DFT results

- K5SiP3 [P21/c]: HSE06, on LAK's cells HSE06 gap's slope with the logarithm of the volume -4.95 eV, HSE06 gap's slope with pressure 223.4 meV per GPa
- samarium copper zinc arsenide SmCuZnAs2 [P3m1]: HSE06, on r²SCAN+U's cells (remark: 4f levels left out) HSE06 gap's slope with the logarithm of the volume 2.65 eV, HSE06 gap's slope with pressure -31.5 meV per GPa